First-principles data

* body-centered cubic Mo(100) on top of tetragonal AgLaOS(001): r2SCAN+rVV10 with HSE06 band edges (remark: this method failed a lab check: a barrier's change between two metals on one substrate) Schottky barrier Φn 0.11 eV, Schottky barrier Φp 2.28 eV
* Al/F-terminated diamond(111) interface: r2SCAN with HSE06 band edges (remark: this method failed its lab check) Schottky barrier Φn 0.73 eV, Schottky barrier Φp 4.56 eV
* TaSe2/SnO monolayer contact: r2SCAN+rVV10 with HSE06 band edges (remark: this method failed a lab check: a barrier's change between two contacts, against spectra) Schottky barrier Φn 3.029 eV, Schottky barrier Φp 0.96 eV
* body-centered cubic Na(100) on top of B1 MgO(100): r2SCAN+rVV10 with HSE06 band edges (remark: this method failed a lab check: a barrier's change between two metals on one substrate) Schottky barrier Φn 2.22 eV, Schottky barrier Φp 4.47 eV
* ScH2 on α-Ga2O3(0001): r2SCAN with HSE06 band edges (remark: this method failed its lab check) Schottky barrier Φn -0.01 eV, Schottky barrier Φp 4.63 eV
* Ti(0001) on top of polar orthorhombic hafnia-type HfO2(210): r2SCAN+rVV10 with HSE06 band edges Schottky barrier Φn 1.64 eV
* Ir(001) on top of polar orthorhombic hafnia-type HfO2(100): r2SCAN+rVV10 with HSE06 band edges Schottky barrier Φn 2.62 eV
* a-Si0.9Hf0.1O2/InGaP2 heterojunction: r2SCAN with hybrid band edges (remark: a learned potential made the glass; this method failed its lab check) conduction band offset (CBO, Si0.9Hf0.1O2 relative to InGaP2) 3.768 eV, valence band offset (VBO, barrier for holes) 3.623 eV
* a-Ba0.8La0.2O1.1/4H-SiC heterojunction: r2SCAN with hybrid band edges (remark: a learned potential made the glass; this method failed a lab check: barrier for electrons) conduction band offset (CBO, Ba0.8La0.2O1.1 relative to 4H-SiC) -0.223 eV
* H as an interstitial at the interface of C49-TiSi2(021) on Si(110), 1.19×10¹⁴ per cm²: r²SCAN (remark: an idealized interface; this method failed its lab check) electron injection barrier at the contact 0.31 eV, Schottky barrier height to p-type material, φBp 0.47 eV
* MoRh3 on 6H-SiC(0001): r2SCAN with HSE06 band edges (remark: this method failed its lab check) Schottky barrier Φn 1.70 eV, Schottky barrier Φp 1.21 eV
* MoSi2(110)/ZrS2 monolayer contact: r2SCAN+rVV10 with HSE06 band edges (remark: this method failed a lab check: a barrier's change between two contacts, against spectra) Schottky barrier Φn 0.351 eV, Schottky barrier Φp 1.635 eV